DFT results

InHgTlCl4 (C2/m); r²SCAN+rVV10; mean Bader charge (Tl) 0.77 e; mean Bader charge (Hg) 0.07 e; mean Bader charge (In) 1.66 e; mean Bader charge (Cl) -0.62 e
WLiNaS4 (Cmcm); r²SCAN+rVV10; mean Bader charge (Na) 0.87 e; mean Bader charge (Li) 0.89 e; mean Bader charge (W) 1.87 e; mean Bader charge (S) -0.91 e
C14H9CuN6S (Ama2); r²SCAN+rVV10; mean Bader charge (Cu) 0.79 e; mean Bader charge (C) 0.43 e; mean Bader charge (N) -1.30 e; mean Bader charge (H) 0.09 e; mean Bader charge (S) 0.14 e
RbFeF4 (Pmmn); r²SCAN+U; mean Bader charge (Rb) 0.92 e; mean Bader charge (Fe) 2.15 e; mean Bader charge (F) -0.77 e
Cu4LaSi3 (P4/mmm); r2SCAN; mean Bader charge (La) 1.48 e; mean Bader charge (Cu) -0.14 e; mean Bader charge (Si) -0.30 e
KGe2Cl5 (I4/mcm); r²SCAN+rVV10; mean Bader charge (K) 0.88 e; mean Bader charge (Ge) 1.17 e; mean Bader charge (Cl) -0.64 e
Li2Cs2P2Se6 (C2/m); r²SCAN+rVV10; mean Bader charge (Cs) 0.80 e; mean Bader charge (Li) 0.88 e; mean Bader charge (P) 0.41 e; mean Bader charge (Se) -0.70 e
Al3RhSc6 (P21/m); r2SCAN; mean Bader charge (Sc) 1.27 e; mean Bader charge (Rh) -2.60 e; mean Bader charge (Al) -1.67 e
Sn2Au3Ca (C2/m); r2SCAN; mean Bader charge (Ca) 1.45 e; mean Bader charge (Au) -0.73 e; mean Bader charge (Sn) 0.37 e
C28H32O4S2 (P-1); r²SCAN+rVV10; mean Bader charge (C) 0.13 e; mean Bader charge (H) 0.02 e; mean Bader charge (O) -1.19 e; mean Bader charge (S) 0.28 e
Tc2CoTlO8 (C2/m); r²SCAN+U; mean Bader charge (Tl) 0.89 e; mean Bader charge (Co) 1.48 e; mean Bader charge (Tc) 2.50 e; mean Bader charge (O) -0.92 e
Pt5CuZn6 (P2/m); r2SCAN; mean Bader charge (Pt) -0.74 e; mean Bader charge (Cu) 0.12 e; mean Bader charge (Zn) 0.60 e